We ran GGA-PBEsol on Hg4TeSeS2 [Fmm2] and found that its DOS near E$_F$ (about ±0.2 eV) is 0.468 states/eV per atom.

When defect stannite zinc thiogallate is calculated with PBEsol+D3 (remark: doubtful: it includes the strain energy of another functional's geometry), the formation energy from the elements is -0.95 eV atom⁻¹.

We ran optB88-vdW on Sr$_2$TiSnO$_6$ [P4/mmm] and found that its calculated band gap E$_g$ is 1.90 eV.

We ran SevenNet-l3i5 (machine-learned potential) on NiAgCu4 [Pm] and found that its K$_0$ is 134 GPa.